When the reaction PH2* → PH* + H* (decomposition of an adsorbed fragment; the group's H moves to a surface Si atom that is two bonds from its site, and its P atom bonds to a surface Si atom that is two bonds from its site) at the two atoms of one dimer (Si-PH2 and Si-H) on otherwise clean Si(001)-2×1 with its in-plane lattice constant strained by +3.0% (2.51 nm² surface cell) is calculated with transition-state theory on RPBE//r2SCAN+rVV10 (remark: r2SCAN+rVV10 missed its lab check on barriers; a bare dimer is flat rather than buckled in some state; a spin crossing wasn't calculated; its electronic state is in doubt; on this stretched face a flat dimer may be lower), the log k (base 10, s⁻¹) relative to the beginning of the reaction pathway, T = 400 °C is 7.0, the log k (base 10, s⁻¹) relative to the beginning of the reaction pathway, T = 600 °C is 8.2, the log k (base 10, s⁻¹) relative to the beginning of the reaction pathway, T = 800 °C is 9.0 and the log k (base 10, s⁻¹) relative to the beginning of the reaction pathway, T = 1000 °C is 9.5. We ran r2SCAN+rVV10 on the reaction [C4H7O2]* + HfCl4 → Cl* + [C4H7O2]HfCl3* at a full inhibitor layer of butanoic acid (bound by nPrCOOH → C4H7O2* + ½ H2; 6.3 per nm²), less one molecule per cell, on bare Ru(0001) (1.57 nm² cell) (remark: not checked against measurements; from a constrained structure, not a true saddle; the top may be a constrained point on the way into the layer) and found that its E_TS relative to the separated reactants is 1.12 eV. We ran DFT-r2SCAN on an O atom (bonded to 3 In and 1 Zn; 3.37 Å from the defect) at an O vacancy (charge +2; the missing O was bonded to 1 In, 1 Ga and 1 Zn; nearest metals Zn at 2.4 Å, In at 2.5 Å, Ga at 2.7 Å, Zn at 3.0 Å and In at 3.2 Å) in InGaZnO₄ in a low-density amorphous state at 5.53 g/cm³ (remark: not checked against measurements; a learned potential made the glass; without the cell's charged background, about 0.2 eV higher per unit of positive charge; with the core hole its sign may differ) and found that its O 1s binding energy shift without final-state effects, relative to the O average in the defect-free film is -0.52 eV and its O 1s binding energy shift without final-state effects, relative to the same atom in the absence of the defect is -0.25 eV. When a free-standing 1.24 nm thick (100) film of CoSi₂ in Fm3̄m, no. 225 (9 atomic planes, Si termination on each side, ordered H adsorption on the top surface at 7.1 atoms nm⁻², [011] transport at 300 K) is calculated with PBEsol on rescaled r2SCAN geometries (remark: not checked against measurements), the ballistic Landauer conductance per unit width at μ − E_F = -0.2 eV is 13.2 G₀/nm, the ballistic Landauer conductance per unit width at μ − E_F = -0.1 eV is 13.6 G₀/nm, the ballistic Landauer conductance per unit width at μ − E_F = +0.1 eV is 11.9 G₀/nm and the ballistic Landauer conductance per unit width at μ − E_F = +0.2 eV is 11.3 G₀/nm. We ran DFT-HSE06 on a B interstitial defect (Bᵢ) in zinc-blende Si₀.₅Ge₀.₅ (an ordered alloy, charge 0, spin 1/2, about Cs symmetry, nucleus: Si with 4 Ge at 2.37 to 2.40 Å, 5.5 Å from the atom with the most spin, mean of 2 alike) (remark: this charge is never the stable one; the isotropic part lacks core polarization) and found that its smallest-magnitude principal value of the ²⁹Si hyperfine tensor is -19.3 MHz, its ²⁹Si principal hyperfine coupling constant (intermediate in magnitude) is -19.4 MHz and its silicon-29 hyperfine interaction along the principal axis of strongest coupling is -23.6 MHz. We ran RPBE ΔSCF on r2SCAN+rVV10 geometries on a surface Rh atom (bonded to H and 9 Rh, and to C and B of the adsorbate; 0.1 Å above the adsorbate-free surface's top heavy atom; one of 3 alike) beside intact adsorbed BMe3 on adsorbate-free Rh (111) facet (θ = 1.01 nm⁻²) (remark: its lab check passed, but had no case like this) and found that its Rh 3d5/2 core-electron binding energy (CEBE) from E_F on a scale anchored to one measured line is 307.01 eV and its Rh 3d5/2 core-level shift with respect to the substrate line is -0.21 eV. We ran DFT-r2SCAN on an interstitial metal atom, Rh, in a-SiN:H with hydrogen concentration of 20 at.% (charge state 0, averaged over cells) (remark: the glass is a bond-switching model) and found that its Bader charge of Rh at the migration saddle point is -0.02 e, its saddle-point net spin moment for migration is 1 Bohr magnetons, its nearest-neighbour distance of Rh at the migration saddle point is 1.87 Å and its strain energy of the glass at the transition state of migration is 2.34 eV. We ran HSE06 + Boltzmann transport with a constant relaxation time on LaOs4As12 in Im-3 (r2SCAN structure) (remark: the same calculation in r2SCAN missed its lab check on Hall coefficients for a constant mean free path) and found that its low-field ordinary Hall constant at 295 K (positive if hole-like) is 15.7 ×10⁻¹⁰ m³/C. When a Cl atom occupying an O lattice site (Cl_O) in ferroelectric LiNbO₃ is calculated with DFT-HSE06 (remark: the host's gap is unsure; this method missed its lab check), the charge-state transition level (+/0) referenced to the VBM is 4.54 eV and the charge-state transition level (+/0) under the CBM is 0.69 eV. When one CH4 molecule in carbon-doped oxide (SiCOH) with two CH3 for every three Si (amorphous Si₂₇C₁₈O₄₅H₅₄ model) (energetically preferred site in one glass model, centered 2.58 Å from the nearest atom of the unperturbed network, closest approach H–H at 2.34 Å, guest at rest) is calculated with r2SCAN+rVV10 (remark: the glass is a bond-switching model), the 7th highest guest harmonic frequency in the frozen-host approximation is 1320 cm-1, the 8th highest guest harmonic frequency in the frozen-host approximation is 1320 cm-1, the 9th highest guest harmonic frequency in the frozen-host approximation is 1310 cm-1, the 10th highest guest harmonic frequency in the frozen-host approximation is 250 cm-1, the 11th highest guest harmonic frequency in the frozen-host approximation is 220 cm-1 and the 12th highest guest harmonic frequency in the frozen-host approximation is 180 cm-1. When the aqueous cleavage of the Si-O bond of Si(CH3)(OH)2-OSi(OH)3 (a cluster model of a low-k organosilicate) by HF2⁻ (3 further explicit waters, etchant at 1 mol/L, associative path) is calculated with r2SCAN-D4/SMD//B3LYP-D4 (remark: this method missed its lab check; the change with temperature is unreliable), the log10 of the Eyring rate constant per bond (s⁻¹) at 80 °C and 1 M etchant is 5.0. We ran r2SCAN+rVV10 on wurtzite GaN alloyed with Sc at 16.7% of the cation sites ((0001) film, +1% epitaxial strain, one Ga₄₀Sc₈N₄₈ SQS supercell) (remark: not checked against measurements) and found that its open-circuit LA velocity along c, v_L^D is 7.45 km/s. When the gas-phase dissociation AlMe(iBu)⁺ → Al(iBu)⁺ + CH3 is calculated with ωB97M-V//ωB97X-D3(BJ) (remark: not checked against measurements), the ΔE_diss(0 K) is 3.37 eV. We ran rev-vdW-DF2 on MoO2Cl2 adsorbed on Si-terminated tetragonal MoSi2(112) precovered with 7.3 O per nm² (1.24 nm² cell) (remark: the surface itself rearranges; an adsorbed state may be short-lived; it may split as it lands; the layer has a lower arrangement that the search missed; may include a further rebuilding of the surface) and found that its shortest Mo–Si bond length between adsorbate and surface is 2.29 Å, its shortest bond from adsorbate Mo to surface Mo is 3.09 Å, its shortest Cl–Si bond length between adsorbate and surface is 2.25 Å, its shortest O–Si bond length between adsorbate and surface is 1.62 Å, its shortest O–Mo bond length between adsorbate and surface is 2.29 Å and its max. Mo-Cl bond length (adsorbate) is 2.62 Å. When a slab model of the orthorhombic Pca21 Hf₀.₅Zr₀.₅O₂ (101) surface (free-standing, 8 cation layers) (polar axis along c, alternating Hf and Zr planes, 3 H₂O adsorbed on each surface and 1 H⁺ transferred from the positive to the negative surface per 37 Å² cell) is calculated with r2SCAN+rVV10 (remark: not checked against measurements), the effective coordination number (ECoN) of cation layer 1 from the positive polar face is 6.0, the effective coordination number (ECoN) of cation layer 2 from the positive polar face is 7.0, the effective coordination number (ECoN) of cation layer 3 from the positive polar face is 6.8, the effective coordination number (ECoN) of cation layer 4 from the positive polar face is 6.8, the effective coordination number (ECoN) of cation layer 5 from the positive polar face is 6.8 and the effective coordination number (ECoN) of cation layer 6 from the positive polar face is 6.8. We ran B3LYP-D4/C-PCM with no outer waters on [In(C₂H₂O₂S)(H₂O)₄]+ (solvent: water) (distorted octahedral, singlet, ligand bound by 1 carboxyl O and 1 thiol S; ligand, in any protonation state: thioglycolate) and found that its In–O(carboxyl) bond length is 2.175 Å, its bond length from In to the ligand's thiol S is 2.436 Å, its r_min(In–O_water) is 2.240 Å and its longest In–water bond distance is 2.293 Å.